compound  symmetry  case  functional  volume [Å³ per atom]
yttrium dialuminide (YAl<sub>2</sub>)  P6/mmm, hexagonal  +2% biaxial strain in the (0001) plane  DFT-LDA  20.3